binary-encounter-Bethe (BEB) theory on Hartree-Fock orbitals with an ωB97M-V threshold predicts that gaseous Ru(CO)3(py) (name: tricarbonyl(pyridine)ruthenium) (remark: not checked against measurements; Hartree-Fock's electronic state may differ from DFT's) has a total electron-impact ionization cross section at 8 eV of 0.167 Å², a total electron-impact ionization cross section at 10 eV of 0.873 Å², a total electron-impact ionization cross section at 12 eV of 2.07 Å², a total electron-impact ionization cross section at 15 eV of 4.08 Å², a total electron-impact ionization cross section at 20 eV of 8.23 Å² and a total electron-impact ionization cross section at 30 eV of 15.8 Å².